| formula | space group | method | result |
|---|---|---|---|
| intermetallic Hf$_{4}$V$_{3}$Mn$_{5}$ | Amm2, #38 | DFT-r2SCAN | Hf 5d electron count per atom (filled states) 3.2; DOS-weighted average of E − E$_{F}$ over occupied Hf 5d states -1.85 eV; V 3d electron count per atom (filled states) 3.9; DOS-weighted average of E − E$_{F}$ over occupied V 3d states -1.68 eV; Mn 3d electron count per atom (filled states) 5.8; DOS-weighted average of E − E$_{F}$ over occupied Mn 3d states -2.12 eV |
| Y$_{3}$Rh$_{4}$Ge$_{4}$ (yttrium rhodium germanide) | Immm, #71 | DFT-r2SCAN | average Bader volume of Y 15.4 Å3; average Bader volume of Rh 21.4 Å3; average Bader volume of Ge 18.8 Å3 |
| MgCu$_{2}$P$_{2}$ (magnesium copper phosphide) | P$\bar{3}$m1, #164 | DFT-r2SCAN | Cu 3d electron count per atom (filled states) 9.7; DOS-weighted average of E − E$_{F}$ over occupied Cu 3d states -3.34 eV; P 3p electron count per atom (filled states) 4.4; DOS-weighted average of E − E$_{F}$ over occupied P 3p states -3.35 eV |
| K2NaCoN6O12 | Fm-3 | r2SCAN+U | bulk modulus divided by modulus of rigidity 1.72; compressional wave velocity 4.51 km s⁻¹; v$_{t}$ 2.58 km s⁻¹; average speed of sound 2.87 km s⁻¹; Debye temp. 373 K; minimum phonon thermal conductivity 1.0 W/(m·K) |